{"compound": "an As vacancy near the interface of Al2O3 on Ga-terminated GaAs(001)", "system": "7.6 Å into the GaAs from interface 1, the upper cation-terminated (001) face of GaAs against Al2O3, at a site bonded to 4 Ga", "method": "TASK", "remark": "one site in one model; a metastable level in HSE06; the defect moves or rebonds away from this site; not converged with the cell's size; the same calculation in HSE06 missed its lab check", "energy of the -1/-2 transition level relative to the valence-band edge of GaAs [eV]": 1.26, "energy of the -2/-3 transition level relative to the valence-band edge of GaAs [eV]": 0.65}